| formula | symmetry | method | result |
|---|---|---|---|
| gadolinium bismuth copper oxide GdBiCuO$_{4}$ | I4mm, No. 107 | r2SCAN+U+rVV10 | net magnetic moment 0.0 μB per atom |
| Na3V(CO3)(PO4) | P21/m | r2SCAN+U | field gradient Vzz (P) -0.183 ×10²¹ V/m²; field gradient's asymmetry (P) 0.00 |
| nickel indium zirconium sulfide NiInZrS$_{3}$ | P-1, No. 2 | r2SCAN meta-GGA | electrons per atom (filled shells, Ni 3d) 8.7; band centre from the Fermi level (filled shells, Ni 3d) -2.04 eV; electrons per atom (filled shells, In 5s) 1.8; band centre from the Fermi level (filled shells, In 5s) -3.34 eV; electrons per atom (filled shells, In 5p) 1.0; electrons per atom (filled shells, Zr 4d) 2.8 |
| CaNi$_{4}$Ir$_{2}$ intermetallic | I4/mmm, No. 139 | HSE06 hybrid DFT | theoretical band gap 0.0 eV |
| scandium indium tungsten oxide ScInWO$_{6}$ | P-31c, No. 163 | r2SCAN meta-GGA | energy above hull 34 meV/atom; cohesive energy 6.09 eV/atom; density 6.80 g/cm³; formation energy with spin-orbit coupling -2.595 eV/atom |
| YB$_{2}$C$_{2}$ | I4/mcm, No. 140 | r2SCAN meta-GGA | interband ε2 (3 eV) 6.6; interband ε2 (5 eV) 4.0 |
| silver tin antimonide AgSn$_{2}$Sb | R-3m, No. 166 | r2SCAN+rVV10 | mean Bader charge (Ag) -0.33 e; mean Bader charge (Sn) 0.34 e; mean Bader charge (Sb) -0.34 e |
| LaPSe4 | P21/m | r2SCAN+rVV10 | elastic constant (C11) 51.0 GPa; elastic constant (C12) 18.9 GPa; elastic constant (C13) 18.1 GPa; elastic constant (C22) 62.5 GPa; elastic constant (C23) 9.6 GPa; elastic constant (C33) 20.8 GPa |
| rubidium lithium molybdenum chloride RbLiMoCl$_{6}$ | C2, No. 5 | r2SCAN+U+rVV10 shifted to the HSE06 gap | refractive index at long wavelengths 1.84; electronic permittivity 3.39; refractive index at 589 nm 1.89; birefringence at long wavelengths 0.095; birefringence at 589 nm 0.149; onset of direct absorption at 1 per μm 1.67 eV |
| rubidium potassium manganese chloride RbKMnCl$_{6}$ | P312, No. 149 | r2SCAN+U+rVV10 | volume 31 Å³ per atom |
| Co2PdPt3 | P-3m1 | r2SCAN meta-GGA | net magnetic moment 0.0 μB per atom |
| C$_{24}$H$_{20}$Cl$_{2}$CuN$_{4}$O$_{4}$ | P-1, No. 2 | r2SCAN+rVV10 | electron mass (at 16° from c) 11 m_e; electron mass (at 22° from a) 14 m_e |
| Ti$_{5}$Tc$_{4}$Cu intermetallic | P4/mmm, No. 123 | r2SCAN meta-GGA | states at the Fermi level 0.83 per eV per atom |
| La$_{3}$Pd$_{2}$Au$_{4}$ intermetallic | C2/m, No. 12 | r2SCAN meta-GGA | colour CIELAB (L*) 68; colour CIELAB (a*) 4; colour CIELAB (b*) -8; colour CIELAB (C*) 8 |
| lanthanum yttrium scandium phosphide La$_{2}$YScP$_{4}$ | P2/m, No. 10 | r2SCAN meta-GGA | elastic constant (C11) 154 GPa; elastic constant (C12) 44.3 GPa; elastic constant (C13) 55.1 GPa; elastic constant (C22) 150 GPa; elastic constant (C23) 55.6 GPa; elastic constant (C33) 138 GPa |
| strontium cerium uranium oxide Sr$_{2}$CeUO$_{6}$ | P2$_{1}$/c, No. 14 | r2SCAN+U | sizes of spin moments (with spin-orbit coupling, Ce) 0.93 μB; sizes of spin moments (with spin-orbit coupling, U) 0.84 μB |